Calculated properties

PBE gives Al in P6/mmm a Fermi-level density of states of 0.455 states/eV per atom and a structural energy difference ΔE relative to the fcc phase of 114.9 meV per atom. PBEsol gives Sn3CGe2 in P3m1 a volume of 24.2 Å^3/atom. EAM (force field) predicts that TaAl2 in Fm-3m (remark: without LO-TO splitting) has an ω_max(Γ) of 193 1/cm. Experiment gives BaTiO3 (tetragonal, P4mm) at ambient pressure a smallest direct gap of 3.13 eV (single crystal, 298 K, from k^2 extrapolation, optical absorption edge). rSCAN predicts that tetragonal perovskite barium titanate (under 8 GPa pressure) has a calculated E_g^dir of 2.419 eV. PBEsol predicts that ScYLu2O6 in R32 (under 12 GPa pressure) (remark: doubtful) has a volume of 12.3 Å^3/atom. r2SCAN predicts that Ruddlesden-Popper Sr2HfO4 in I4/mmm has a density of 6.535 g/cm^3, a nearest-neighbor distance averaged over all atoms of 2.160 Å, an a of 4.078 Å, a lattice parameter c of 12.76 Å and a mean distance between the hafnium site and the 6 closest atoms of 2.055 Å. Experiment gives Ba3MnTa2O9 (P-3m1) a = 5.814, c = 7.156 Å (hexagonal perovskite, ceramic, 298 K). PBE+U predicts that barium manganese tantalate in P-3m1 has an a of 5.873 Å and a lattice parameter c of 7.232 Å. PBEsol predicts that RuWNiAl in F-43m has a density of 11.64 g/cm^3, a nearest-neighbor distance averaged over all atoms of 2.580 Å, an a of 5.958 Å and a mean distance between the tungsten site and the 8 closest atoms of 2.580 Å. PBE gives Hf3TiC4 in Cmmm a DOS within ~0.2 eV of E_F of 0.145 states/eV per atom. SevenNet-0 (machine-learned potential) predicts that ordered In0.5Ga0.5N in P6_3mc has a volume of 13.1 Å^3/atom. PBEsol gives ordered Mg0.2Zn0.8S in R3m a volume of 19.9 Å^3/atom. revPBE gives Pt3In3Sn2 in Pmm2 a DOS within ~0.2 eV of E_F of 0.343 states/eV per atom. Experiment gives Nb3Sn (Pm-3n) a density of 8.92 g/cm³. r2SCAN predicts that niobium-tin in Pm-3m has an a of 4.212 Å, a density of 8.833 g/cm^3, a nearest-neighbor distance averaged over all atoms of 2.978 Å, a shortest Nb–neighbor distance in the first coordination shell of 2.978 Å and a maximum distance from Nb to its first-shell neighbors of 2.978 Å. In the lab, Ir (Fm-3m) shows a bulk modulus of 355 GPa (fcc, 300 K). GFN1-xTB (tight binding) gives iridium an incompressibility of 211 GPa. PBE gives TiBrCl in Imma a largest atomic spin magnetic moment of 1.637 μ_B and an E − E(P4/nmm ordering) of -2.024 meV per atom. HSE06 predicts that Pb2Sc2Se5 in P-3m1 has a calculated band gap of 0.70 eV.